Computed values

crystal & case & method & remark & result \\
\hline
amorphous SiO$_{2}$ with 4.1 OH per nm² after the reaction O-H* + CoCp2 → O-Co(C$_{5}$H$_{5}$)* + CpH & reaction Co(C5H5)* + H2 → CoH* + CpH, slab cell with a surface area of 1.45 nm² & optB88-vdW//r²SCAN+rVV10 & not checked against measurements; a spin crossing wasn't calculated; one patch of a glass that a learned potential made; the precursor's own reaction is doubtful; the slab has a lower form & activation barrier (from the adsorbed state) 0.75 eV; transition-state energy (relative to the separated reactants) -0.07 eV \\
β-Si$_{3}$N$_{4}$(0001) with a mixed termination of Si-H at 6.0 nm⁻² and NH at 6.0 nm⁻² & reaction Si-H* + Ru(tmm)(CO)3 → Si-Ru(CO)3(tmm·H)* (Ru(tmm)(CO)3 = tricarbonyl(trimethylenemethane)ruthenium), slab cell with a surface area of 1.50 nm² & rev-vdW-DF2//r²SCAN+rVV10 & r2SCAN+rVV10 missed its lab check on barriers; from a constrained structure, not a true saddle & activation barrier (from the adsorbed state) 1.84 eV; transition-state energy (relative to the separated reactants) 1.38 eV \\
bare TiN(100) & reaction [C5H4N]* + Mo(CO)6 → [C5H4N]Mo(CO)5* + CO at a full inhibitor layer of pyridine (bound by pyridine → C5H4N* + ½ H2; 4.5 per nm²), less one molecule per cell,, 1.78 nm² cell & r²SCAN+rVV10 & not checked against measurements; from a constrained structure, not a true saddle; its electronic state is in doubt & activation barrier (from the adsorbed state) 4.05 eV \\
bare Mo(110) slab & reaction MoF6 → MoF4* + F* + F* at a full inhibitor layer of aniline (bound by aniline → C6H6N* + ½ H2; 2.6 per nm²), slab cell with a surface area of 1.54 nm² & rev-vdW-DF2//r²SCAN+rVV10 & not checked against measurements; the adsorbed precursor is ionized, so this holds only at about one per cell; the inhibitors move aside, over an unknown barrier & activation barrier (from the adsorbed state) 1.33 eV \\